Simulation summary

orthorhombic NaGe<sub>3</sub>AsP<sub>2</sub> [No. 26] | r2SCAN meta-GGA | conduction-band effective mass along c 0.37 m_e | electron m* (∥ a) 0.48 m_e | effective electron mass in the b direction 0.54 m_e
Ce2O(CN2)2 [C2/c] | r2SCAN meta-GGA | oxygen 2p occupation number per atom 4.8 | VBM-referenced center of mass of the occupied O 2p partial DOS -4.26 eV | nitrogen 2p occupation number per atom 3.8 | VBM-referenced center of mass of the occupied N 2p partial DOS -5.26 eV
rhombohedral SnHgAg<sub>2</sub>Br<sub>6</sub> [No. 146] | r2SCAN+rVV10 | V<sub>zz</sub>(Sn) 1.45 ×10²¹ V/m² | η of the EFG at Sn 0.00
orthorhombic PtZr<sub>4</sub>C<sub>2</sub> [No. 63] | r2SCAN meta-GGA | reflectance trough wavelength 460 nm | reflectivity at the dip 36 %
monoclinic NbTlRbBr<sub>6</sub> [No. 15] | HSE06 hybrid DFT | maximum absolute site-projected moment within Nb spheres 0.70 μ_B
triclinic C<sub>14</sub>H<sub>11</sub>NO [No. 2] | r2SCAN+rVV10 | E<sub>f</sub> -0.09 eV/atom
tetragonal Ag<sub>2</sub>SrBaTe<sub>2</sub>F<sub>2</sub> [No. 99] | r2SCAN meta-GGA | bulk modulus K 48 GPa
monoclinic Fr<sub>3</sub>P<sub>2</sub> [No. 15] | r2SCAN+rVV10 | Drude plasma frequency 0.99 eV | root mean square (RMS) electron velocity on the Fermi surface 1.80 ×10⁵ m/s | ρ·λ 99.7 ×10⁻¹⁶ Ω m² | minimum plasma frequency 0.78 eV | largest principal plasma frequency 1.31 eV | figure of merit ρλ along the optimal transport axis 62.7 ×10⁻¹⁶ Ω m²
La2Pt4As3P [P-4m2] | r2SCAN meta-GGA | DOS(E<sub>F</sub>) (with SOC) 0.28 per eV per atom
monoclinic MnTeO<sub>4</sub> [No. 13] | r2SCAN+U | E_above_hull 24 meV per atom | mass per unit volume 5.77 g/cm3 | SOC-corrected formation energy -1.502 eV/atom
RbCaRuCl6 [P312] | HSE06 hybrid DFT | calculated E<sub>gap</sub> 2.22 eV
Y2MoO6 [P42/mnm] | r2SCAN meta-GGA | E_above_hull 127 meV per atom | cohesive energy per atom 6.52 eV/atom | mass per unit volume 5.06 g/cm3